A neutral In vacancy in In2GaAlP4 (Amm2) (32-atom cell) was studied in DFT-r2SCAN, where its average nearest-neighbor outward relaxation at the defect site equals -0.177 angstrom and its largest displacement of a host atom equals 0.238 angstrom.
A neutral arsenic monovacancy (VAs) (site 2 of 2) in orthorhombic Ga2Al2As3Sb (Cmm2) (32 atoms per supercell) was studied in DFT-r2SCAN, where its average nearest-neighbor outward relaxation at the defect site equals -0.291 angstrom and its largest displacement of a host atom equals 0.542 angstrom.
A neutral molybdenum monovacancy (VMo) in cubic YZrMo4 (F-43m) (24 atoms per supercell) was studied in DFT-r2SCAN, where its average nearest-neighbor outward relaxation at the defect site equals 0.003 angstrom and its largest displacement of a host atom equals 0.097 angstrom.
Within DFT-r2SCAN, a neutral magnesium monovacancy (VMg) in monoclinic MgCdZnS3 (Cm) (36 atoms per supercell) is found to have an average nearest-neighbor outward relaxation at the defect site of 0.000 angstrom and a largest displacement of a host atom of 0.088 angstrom.
Within DFT-r2SCAN, a neutral Mg vacancy in MgPb2Se3 (P-3m1) (48-atom cell) is found to have an average nearest-neighbor outward relaxation at the defect site of 0.120 angstrom and a largest displacement of a host atom of 0.161 angstrom.
A neutral iron monovacancy (VFe) in orthorhombic UFeSi (Pnma) (24 atoms per supercell) was studied in DFT-PBEsol, where its average nearest-neighbor outward relaxation at the defect site equals -0.023 angstrom and its largest displacement of a host atom equals 0.278 angstrom.
Within DFT-r2SCAN, a neutral vanadium monovacancy (v_V) in tetragonal Ti2VAu (P4_2/mmc) (32 atoms per supercell) (remark: doubtful) is found to have an average nearest-neighbor outward relaxation at the defect site of -0.005 angstrom and a largest displacement of a host atom of 0.090 angstrom.
A neutral calcium-on-rhodium antisite defect (CaRh) in rhombohedral Ca2RhIn3 (R-3m) (24 atoms per supercell) was studied in DFT-r2SCAN, where its average nearest-neighbor outward relaxation at the defect site equals 0.137 angstrom and its largest displacement of a host atom equals 0.139 angstrom.